Computed values

Formula & Space group & Case & Theory & Remark & Result \\
\hline
cubic BaNbO3 & - & - & r2SCAN & - & Poisson's ratio from the Hill-averaged bulk and shear moduli 0.270; longitudinal wave speed cL in a polycrystal 6.901 km s⁻¹; S-wave velocity of the polycrystalline material 3.875 km s⁻¹; Debye characteristic temperature from elastic data 535.5 K \\
NiCd6 & R-3m & - & r2SCAN & - & density of electronic states g(E) within roughly 0.2 eV on either side of the Fermi level 0.256 states/eV per atom \\
KMg4As3 & R-3m & - & HSE06 & - & V/N 25.1 Å³/atom \\
BaPd2Sb2 & I4/mmm & - & WC & - & density of electronic states g(E) within roughly 0.2 eV on either side of the Fermi level 0.424 states/eV per atom \\
KAsSeTe & R3m & - & PET-MAD-S 1.6 (machine-learned potential) & - & elastic stiffness coefficient c44 18.85 GPa; Poisson's ratio from the Hill-averaged bulk and shear moduli 0.286; longitudinal wave speed cL in a polycrystal 3.585 km s⁻¹; S-wave velocity of the polycrystalline material 1.962 km s⁻¹; Debye characteristic temperature from elastic data 211.1 K \\
NbPt3 & I4/mmm & (001) biaxial strain, ε = +2.4% & AM05 & doubtful: the average over energy may be far from the value at the Fermi level itself, and can even change the other way & density of electronic states g(E) within roughly 0.2 eV on either side of the Fermi level 0.499 states/eV per atom \\
Y3ScPt4Ag4 & Cm & under uniaxial strain of +1.2% in the [100] direction & r2SCAN & - & maximum distance from Y to its first-shell neighbors 3.266 Å; mean lateral strain ε_lat -0.500 % \\
Co3Ni5 & P4/mmm & - & PET-OMat-S (machine-learned potential) & without LO-TO splitting & maximum zone-center phonon frequency (no LO-TO splitting) 279 cm-1 \\
C13H6F4O4Se & P212121 & - & LDA & - & heat of formation -0.53 eV/atom \\
Nb3MoRu2 & P4/mmm & +2% biaxial strain in the (001) plane, other dimensions held & LDA & - & density of electronic states g(E) within roughly 0.2 eV on either side of the Fermi level 0.836 states/eV per atom \\
Fe2Co2Cu5Au3 & Cm & -1% biaxial strain in the (001) plane & HSE06 & - & calculated energy gap 0.00 eV \\
HfCoGe & Pnma & (001) biaxial strain, ε = -1.2% & r2SCAN & - & calculated energy gap 0.00 eV \\
RbSeO4 & P-1 & - & RS-DDH & - & calculated energy gap 7.54 eV \\
Sn2Ge5Te7 & R-3m & - & PET-OMAD-S (machine-learned potential) & - & lowest optical-branch frequency at the BZ center (negative for an imaginary mode) -51.84 cm-1 \\
Mo2RhNi & P4/mmm & - & MACE-MPA-0 (machine-learned potential) & - & V/N 14.0 Å³/atom \\
Cr2NiAu & P4/mmm & uniaxially strained by +2.4% along [110], zero transverse strain & r2SCAN & - & density of electronic states g(E) within roughly 0.4 eV on either side of the Fermi level 1.184 states/eV per atom; highest spin moment of any atom 3.479 Bohr magnetons; E_strain 4.544 meV/atom; stress along the uniaxial loading direction (positive for tension) 4.522 GPa \\
Ti2Mo2CN & Imm2 & (100) biaxial strain, ε = -1.5% & r2SCAN & - & V/N 12.4 Å³/atom \\
Cs8SeSTe2 & P2/m & - & PET-OMat-S (machine-learned potential) & - & V/N 54.8 Å³/atom \\
WAu4 & I4/m & -2% uniaxial strain along [100] & r2SCAN & doubtful: the average over energy may be far from the value at the Fermi level itself, and can even change the other way & density of electronic states g(E) within roughly 0.2 eV on either side of the Fermi level 0.872 states/eV per atom \\
CsAgO2 & Cmcm & - & SevenNet-l3i5 (machine-learned potential) & - & heat of formation -0.68 eV/atom \\
Nb2IrGe2 & P4/mbm & - & BEEF-vdW & - & density of electronic states g(E) within roughly 0.2 eV on either side of the Fermi level 0.877 states/eV per atom \\
LaY3Ag4O4 & I4mm & (100) biaxial strain, ε = +1% & r2SCAN & - & lattice parameter c 15.26 Å; mass per unit volume 6.431 g/cm3; average nearest-neighbor distance ⟨dNN⟩ 2.452 Å; shortest Y–neighbor distance in the first coordination shell 2.223 Å; maximum distance from Y to its first-shell neighbors 2.228 Å; strain perpendicular to the (100) plane -0.421 % \\
AgBC4P4 & P-43m & - & r2SCAN & - & V/N 27.3 Å³/atom \\
Cs2N3I & P4/mbm & in the unit cell of Cs2N3Br & PBEsol+D3(BJ) & - & me* 0.65 m0 \\
Ba2Zn7Al & P-4m2 & - & SevenNet-0 (machine-learned potential) & - & V/N 22.6 Å³/atom \\
Mo3VS8 & P-6m2 & - & HSE06+D3(BJ) & - & highest spin moment of any atom 1.109 Bohr magnetons \\
ZnMoN2 & P63mc & - & SCAN & - & V/N 10.5 Å³/atom \\
Nb2CoIrPt8 & P-4m2 & - & PBEsol & doubtful: two programs disagree under PBEsol & magnetic moment 0.14 μB per atom \\
Zn3SeTe2 & Cc & - & vdW-DF3-opt2 & - & calculated direct gap Eg,dir 0.993 eV \\
Mn2Mo2Cr3Ru & Pmmm & at 6 GPa & WC & doubtful & magnetic moment 0.39 μB per atom \\
Pb2ZrO2Se2 & I4/mmm & - & SevenNet-0 (machine-learned potential) & - & lowest optical-branch frequency at the BZ center (negative for an imaginary mode) -48.53 cm-1 \\
AgCuHgSiS4 & I-4 & - & PET-OMAD-S+D3(BJ) (machine-learned potential) & - & lowest optical-branch frequency at the BZ center (negative for an imaginary mode) 29.60 cm-1 \\